crystal & symmetry & system & method & remark & result \\
\hline
elemental silicon & - & interstitial Pt diffusion, q = 0 & RPA+ on r2SCAN's orbitals & - & migration energy for three-dimensional diffusion 0.29 eV \\
BiNbO4 & P-1 & Sn on Bi's site, site 2i at 0.22 0.17 0.13, in the growth that favours it most & r2SCAN with HSE06 band edges & - & charge-state +1 formation energy (E$_{F}$ at the VB maximum) -1.62 eV; charge-state 0 formation energy (E$_{F}$ at the VB maximum) 1.33 eV; charge-state -1 formation energy (E$_{F}$ at the VB maximum) 3.41 eV \\
Fe$_{5}$Pt(110) slab & Cmmm & Fe-terminated, with Fe and Fe beneath & DFT (r2SCAN) & - & electron work function 3.91 eV \\
polar orthorhombic hafnium(IV) oxide & - & V$_{O}$-mediated F$_{O}$ diffusion, q = +3 & hybrid DFT (HSE06) & The guest and the vacancy have formal charges of one sign, so they may repel, and be kept together only by the definition; this method missed its lab check & energy barrier to migration along [0 0 1] 0.57 eV \\